WC gives Al2 Co1 Cu1 Ir2 Ti2 [P-4m2, #115] (moments aligned in the same direction) a density of states within about 0.4 eV of the Fermi level of 0.557 states/eV per atom, a spin polarisation near the Fermi level of 21.96 % and a largest spin moment on one atom of 1.050 μB. HSE12s predicts that Pt2Al3 [P-3m1] (-1% uniaxial strain along [11-20]) has a density of states within about 0.2 eV of the Fermi level of 0.151 states/eV per atom. PBEsol predicts that Bi1 Ga1 In4 P4 [R3m, #160] has a volume of 26.5 Å³ per atom. sX-LDA gives La1 Si2 Sr1 Zn2 [P-3m1, #164] ((0001)-plane biaxial strain: +2.25%, cell clamped out of plane) a calculated band gap of 0.00 eV.